Computed values

We ran DFT (r2SCAN) on LaCrTeO6 in #149 and found that its density is 5.717 g/cm³ and its mean distance to the nearest neighbour is 1.993 Å. When BaAl2 in #227 (constrained to the CaAl2 lattice) is calculated with PBEsol+D3(BJ), the density of states within about 0.2 eV of the Fermi level is 0.483 states/eV per atom, the shear modulus (Hill average) is 57.45 GPa, the Young's modulus (Hill average) is 143.4 GPa, the elastic constant C11 is 168.2 GPa, the elastic constant C12 is 57.94 GPa and the elastic constant C44 is 59.04 GPa. We ran PET-OMAD-S (machine-learned potential) on PbMg3S4 in #160 and found that its formation energy is -1.12 eV/atom. We ran PET-OMat-S (machine-learned potential) on InBi in Pmmn and found that its energy relative to the F-43m structure is -4.02 meV/atom. When Ti3AlC2 in P63/mmc (-1.5% uniaxial strain along [0001]) is calculated with PET-MAD-S 1.6 (machine-learned potential), the volume is 12.6 Å³/atom. We ran DFT (PBEsol) on YNi2B2Ge in #139 and found that its density is 6.451 g/cm³, its mean distance to the nearest neighbour is 2.151 Å, its lattice constant a is 3.938 Å, its lattice constant c is 9.979 Å and its mean distance from the Ge site to its 2 nearest neighbours is 2.047 Å. We ran DFT (r2SCAN) on CdTe in #194 (constrained to the MnTe lattice) (remark: doubtful) and found that its density of states within about 0.2 eV of the Fermi level is 0.137 states/eV per atom. We ran DFT (LDA) on ordered W0.5Mo0.5O3 in #123 (external pressure of 10 GPa) (remark: doubtful) and found that its density of states within about 0.2 eV of the Fermi level is 0.081 states/eV per atom.